Simulation summary

r2SCAN+rVV10 run on (0001) surface of β-Si3N4 with NH2 and NH coverages of 6.0 and 6.0 nm⁻², surface N atom (bonded to H and Si, and to Si of the adsorbate; donating an H bond to N; level with the adsorbate-free surface's top heavy atom) beside the adsorbed product of the step N-H* + Si2Cl6 → N-Si(SiCl3)Cl2* + HCl (SiCl3 = trichlorosilyl), 0.67 nm⁻² coverage (remark: the product may have lower forms) finished: d_N-H = 1.04 Å, d_N-Si = 1.75 Å, substrate–adsorbate bond distance d(N–Si) = 1.67 Å, H···N hydrogen-bond length (as donor) = 1.82 Å